Bi2 Hf3 Mn1 Zr3 (space group P-62m) | r²SCAN | Hf-site Vzz: -16.5 ×10²¹ V/m² | η of the EFG at Hf: 0.86 | magnitude of CQ(Hf): 1341 MHz | highest nuclear quadrupole resonance frequency of hafnium: 265 MHz | Zr-site Vzz: -3.05 ×10²¹ V/m² | η of the EFG at Zr: 0.40
Mn2 Nb1 Ti1 (space group Fm-3m) | r²SCAN | net magnetic moment μ: 0.15 Bohr magnetons per atom
manganese metavanadate (space group C2/m) | r²SCAN+U | shortest V–O distance: 1.64 angstrom | shortest Mn–O distance: 2.07 angstrom
NH4ZrSnF7 (space group Pmna) | r²SCAN | electron effective mass along b: 4.5 m_0
C7H8N2O4 (space group P-1) | r²SCAN + spin-orbit coupling | spin splitting ΔEVB: 0.00 meV | valence-band spin-splitting coefficient α: 0.00 eV Å | SOC-induced conduction-band spin splitting: 0.00 meV | k-linear conduction-band spin-splitting coefficient: 0.00 eV Å
Ca1 Cl6 Cu2 Li1 (space group P-1) | r²SCAN+U | magnitude of CQ(Ca): 0.897 MHz | highest nuclear quadrupole resonance frequency of calcium: 0.190 MHz
In8 La1 Pd4 (space group I4/mmm) | r²SCAN | average net Bader charge per La atom: 1.41 e | average net Bader charge per Pd atom: -0.69 e | average net Bader charge per In atom: 0.17 e
RbGdHgSe3 (space group Cmcm) | r²SCAN+rVV10 | electron band mass: 0.28 m_0
K1 O5 V1 Zr1 (space group C2/c) | r²SCAN shifted to the HSE06 gap | n(589 nm) at 13° from the a axis: 1.97 | refractive index n along [010] at λ = 589 nm: 2.02 | n (λ = 589 nm, E at 11° to c): 2.07
C3H4KN7O (space group P2_1) | r²SCAN+rVV10 | band gap pressure coefficient: -40.2 meV/GPa | theoretical change in band gap per unit volumetric strain: 0.77 eV | theoretical aV (lowest direct gap): 0.57 eV | bulk modulus B: 19.1 GPa
Ca2 O6 Rh1 Zn1 (space group C2/m) | r²SCAN | G-modulus: 48.8 GPa | Young's modulus of elasticity: 132 GPa | Poisson ratio (ν): 0.35 | theoretical density: 4.98 g/cc | bulk modulus B: 146 GPa | universal elastic anisotropy index: 0.63
Ge5Se6 (space group C2/m) | r²SCAN | ε1 at 633 nm: 17 | imaginary dielectric function ε2(633 nm): 30
Cu1 La1 Zn11 (space group C2/m) | r²SCAN | elastic stiffness constant C46: 0.4 GPa
CsLaMgI6 (space group P312) | r²SCAN+rVV10 shifted to the HSE06 gap | real part of the refractive index at 589 nm with the electric field perpendicular to c: 1.95 | refractive index along the c axis at 589 nm: 1.90
Eu6 O12 Ru1 (space group R-3) | r²SCAN | N_5d(EF) of Eu in states/(eV·Eu atom): 0.027 | N_4f(EF) of Eu in states/(eV·Eu atom): 0.94 | N_4d(EF) of Ru in states/(eV·Ru atom): 0.79 | N_2p(EF) of O in states/(eV·O atom): 0.31
Al3 Au4 Mg1 Sr2 (space group P-4m2) | r²SCAN (remark: metallic, and in good metals electrons carry most of the heat) | κel at 300 K from the Wiedemann–Franz relation: 22 W m⁻¹ K⁻¹ | Pugh's ductility index (B/G): 3.62 | longitudinal sound velocity: 3.55 km/s | transverse sound velocity: 1.60 km/s | average sound velocity: 1.80 km/s | Debye temperature (ΘD): 192 K | amorphous limit of the lattice thermal conductivity: 0.48 W m⁻¹ K⁻¹
La4 S22 Y11 (space group C2/m) | r²SCAN | cell volume per atom: 24.3 A^3/atom
BaSe2O5 (space group P21/c) | r²SCAN | average net Bader charge per Ba atom: 1.71 e | average net Bader charge per Se atom: 2.03 e | average net Bader charge per O atom: -1.15 e
ordered Ba0.5Ca0.5Au (space group P4/mmm) | r²SCAN | g(EF): 0.65 per eV per atom
Mg1 Ni1 Zn1 Zr1 (space group F-43m) | r²SCAN | N_4d(EF) of Zr in states/(eV·Zr atom): 1.01 | N_3d(EF) of Ni in states/(eV·Ni atom): 0.47 | N_3d(EF) of Zn in states/(eV·Zn atom): 0.019
Co1 K1 S3 Ti1 (space group P2_1/m) | r²SCAN | electron DOS effective mass: 1.5 m_0 | effective DOS Nc (T = 300 K): 4.8e+19 cm⁻³ | separation between the lowest conduction band and the next one of the same spin: 0.08 eV | hole effective mass: 4.0 m_0 | hole density-of-states effective mass: 8.2 m_0 | effective density of states in the valence band at 300 K: 5.9e+20 cm⁻³
O7 Pu1 Si2 Yb1 (space group C2) | r²SCAN+U | shortest Si–O distance: 1.62 angstrom | shortest Yb–O distance: 2.24 angstrom | shortest Pu–O distance: 2.29 angstrom
Zn8Si (space group I4/mmm) | r²SCAN | N_3d(EF) of Zn in states/(eV·Zn atom): 0.009 | N_3p(EF) of Si in states/(eV·Si atom): 0.28
Li1 Rb1 Se2 Tl2 (space group Pmc2_1) | r²SCAN+rVV10 | ΔE_hull: 35 meV per atom | cohesive energy: 2.97 eV atom⁻¹ | theoretical density: 6.11 g/cc | E_form (SOC): -0.840 eV atom⁻¹
Li4RaAs2 (space group R-3m) | r²SCAN | ΔE_hull: 0.0 meV per atom | cohesive energy: 2.87 eV atom⁻¹ | theoretical density: 4.45 g/cc | E_form (SOC): -0.941 eV atom⁻¹
Fe1 Ir6 Ni1 (space group P4/mmm) | r²SCAN | ρλ along the worst axis: 9.23 ×10⁻¹⁶ Ω m² | spin polarisation of the current: -2 %
Ge1 S4 Tl2 U1 (space group P2/m) | r²SCAN+rVV10 | E(VB) − E(VB−1) in the spin channel of the valence-band maximum: 0.39 eV
Ge1 Sc6 Zn23 (space group Fm-3m) | r²SCAN | ε1 at 633 nm: -4.6 | imaginary dielectric function ε2(633 nm): 23
Sr2PdPt (space group P21/m) | r²SCAN | elastic stiffness constant C11: 77.5 GPa | elastic stiffness constant C12: 42.3 GPa | elastic stiffness constant C13: 31.1 GPa | elastic stiffness constant C22: 77.2 GPa | elastic stiffness constant C23: 35.2 GPa | elastic stiffness constant C33: 71.8 GPa
La3IO8 (space group Cmcm) | HSE06 | theoretical bandgap: 4.25 eV
half-Heusler ScPtSb (space group F-43m) | r²SCAN | G-modulus: 60.3 GPa | Young's modulus of elasticity: 156 GPa | Poisson ratio (ν): 0.29 | theoretical density: 9.38 g/cc | bulk modulus B: 124 GPa | universal elastic anisotropy index: 0.12
F12 Fr4 Hg3 Na1 (space group Im-3m) | HSE06 | theoretical bandgap: 0.00 eV